{"compound": "Co2Pt5Fe3", "space_group": "No. 10", "method": "GGA-PBEsol", "E_f [eV atom⁻¹]": -0.2}
{"compound": "InAu2Mg3", "space_group": "No. 26", "method": "TM", "remark": "doubtful: it includes the strain energy of another functional's geometry", "E_f [eV atom⁻¹]": -0.3}
{"compound": "RhIrV3", "space_group": "No. 65", "method": "MACE-MPA-0 (machine-learned potential)", "E_f [eV atom⁻¹]": -0.3}
{"compound": "Zn3Al3Y4", "space_group": "No. 38", "method": "r²SCAN+SOC", "remark": "doubtful: it includes the strain energy of another functional's geometry", "E_f [eV atom⁻¹]": -0.5}
{"compound": "full-Heusler Ru2TiGe", "method": "PET-OMAD-S (machine-learned potential)", "E_f [eV atom⁻¹]": -0.7}
{"compound": "Ti2HfSb", "space_group": "No. 63", "method": "r2SCAN meta-GGA", "E_f [eV atom⁻¹]": -0.5}
{"compound": "VZrO4F", "space_group": "No. 12", "method": "r2SCAN meta-GGA", "E_f [eV atom⁻¹]": -3.2}
{"compound": "Ge5SiC", "space_group": "Imm2", "method": "r²SCAN+SOC", "E_f [eV atom⁻¹]": 0.3}
{"compound": "BaCaMg4Bi4", "space_group": "Cmmm", "method": "r2SCAN meta-GGA", "E_f [eV atom⁻¹]": -0.6}
{"compound": "BaAgVTe3", "space_group": "P21/m", "method": "GGA-PBEsol", "E_f [eV atom⁻¹]": -0.7}
{"compound": "PbSn4In3Co4", "space_group": "No. 38", "method": "optB88-vdW", "remark": "doubtful: it includes the strain energy of another functional's geometry", "E_f [eV atom⁻¹]": 0.0}
{"compound": "AlPdTi", "space_group": "No. 194", "method": "r²SCAN+SOC", "remark": "doubtful: it includes the strain energy of another functional's geometry", "E_f [eV atom⁻¹]": -0.7}
{"compound": "CaBa8", "space_group": "No. 139", "method": "r2SCAN meta-GGA", "E_f [eV atom⁻¹]": 0.0}
{"compound": "AgAu4Nb", "space_group": "No. 123", "method": "r2SCAN meta-GGA", "E_f [eV atom⁻¹]": -0.1}
{"compound": "Hf6FeCo2N6", "space_group": "Fmmm", "method": "MS1", "remark": "doubtful: it includes the strain energy of another functional's geometry", "E_f [eV atom⁻¹]": -1.5}
{"compound": "As2S2Se", "space_group": "P21/c", "method": "DFT-LDA", "remark": "doubtful: it includes the strain energy of another functional's geometry", "E_f [eV atom⁻¹]": -0.1}
{"compound": "Al2PSb", "space_group": "No. 31", "method": "SCAN", "remark": "doubtful: it includes the strain energy of another functional's geometry", "E_f [eV atom⁻¹]": -0.4}
{"compound": "Ga4Fe6Si5Ge3", "space_group": "No. 38", "method": "SevenNet-0 (machine-learned potential)", "E_f [eV atom⁻¹]": -0.3}
{"compound": "SnZn2GeAs4", "space_group": "No. 82", "method": "DFT-LDA", "E_f [eV atom⁻¹]": -0.1}
{"compound": "SnGeSe3", "space_group": "No. 14", "method": "rVV10", "E_f [eV atom⁻¹]": -0.3}
{"compound": "In6Ag3Sr2", "space_group": "No. 189", "method": "GGA-PBEsol", "E_f [eV atom⁻¹]": -0.3}
{"compound": "In6Ga4AsP5Sb4", "space_group": "C2", "method": "PET-OMat-S (machine-learned potential)", "E_f [eV atom⁻¹]": -0.2}
{"compound": "ZrPdGe", "space_group": "P21/m", "method": "PET-OMAD-S (machine-learned potential)", "E_f [eV atom⁻¹]": -1.0}
{"compound": "La2Ag3CuAl4", "space_group": "P-4m2", "method": "PET-MAD-S 1.6 (machine-learned potential)", "E_f [eV atom⁻¹]": -0.4}
{"compound": "Al5P3AsSb", "space_group": "No. 160", "method": "GGA-PBEsol", "E_f [eV atom⁻¹]": -0.4}
{"compound": "NiPdGe2", "space_group": "No. 11", "method": "GGA-PBEsol", "E_f [eV atom⁻¹]": -0.4}
{"compound": "Y2LaB6", "space_group": "No. 166", "method": "GGA-PBEsol", "E_f [eV atom⁻¹]": -0.5}
{"compound": "Ga2SeS", "space_group": "R3m", "system": "sheet, 1 layer", "method": "SevenNet-0+D3(BJ) (machine-learned potential)", "E_f [eV atom⁻¹]": -0.6}
{"compound": "GaSr2SbP", "space_group": "No. 11", "method": "DFT-LDA", "remark": "doubtful: it includes the strain energy of another functional's geometry", "E_f [eV atom⁻¹]": -0.9}
{"compound": "BeAs2", "space_group": "C2/c", "method": "SevenNet-0 (machine-learned potential)", "E_f [eV atom⁻¹]": -0.2}
{"compound": "AlMo2W", "space_group": "No. 131", "method": "GGA-PBEsol", "E_f [eV atom⁻¹]": -0.2}
{"compound": "Ti4N", "space_group": "No. 65", "method": "r²SCAN-L", "remark": "doubtful: it includes the strain energy of another functional's geometry", "E_f [eV atom⁻¹]": -0.8}